DFT results

PBEsol on r²SCAN+rVV10 geometries run on zero-bias MIM junction of FE Hf₀.₅Zr₀.₅O₂(001) (Pca2_1) with Mo(110) on both sides, 8 cation planes thick, ordered alloy, bcc Mo strained to fit the film, abrupt single-domain model, polarization counted from cubic fluorite, with Mo in place of all the outermost cations and 1 O added for each outermost cation at its top interface (remark: not checked against measurements; an energy is sensitive to spin) finished: Eup − E_down per unit area = -1.00 J/m²
spin-polarized r²SCAN+rVV10 on geometries relaxed without spin run on ferroelectric Pca2_1 ZrO₂(001) film sandwiched between Ti-terminated TiN(111) electrodes under short-circuit conditions, 8 cation planes thick, rock-salt TiN strained to fit the film, abrupt single-domain model, polarization counted from cubic fluorite, with 1/2 O removed for each outermost cation at its top interface (remark: not checked against measurements) finished: Eup − E_down per unit area = -0.01 J/m²
LDA on r²SCAN+rVV10 geometries run on tetragonal PbZr₀.₅Ti₀.₅O₃(001) thin film (space group P4mm) with copper (001) top and bottom electrodes shorted together, 16 cation planes thick, ending in (Zr,Ti)O2 below and PbO above, ordered alloy, fcc Cu strained to fit the film, single domain (remark: not checked against measurements; an interface reacted) finished: Eup − E_down per unit area = -0.79 J/m²
PBEsol with a finer k-mesh on r²SCAN+rVV10 geometries run on w-Al₀.₆₇Sc₀.₃₃N(0001) capacitor (Mo(110) electrodes, shorted, V = 0), 8 cation planes thick, ordered alloy with zigzag chains of the rarer cation, bcc Mo strained to fit the film, abrupt single-domain model, with Al in place of all the outermost cations at its top interface (remark: not checked against measurements) finished: Eup − E_down per unit area = 0.03 J/m²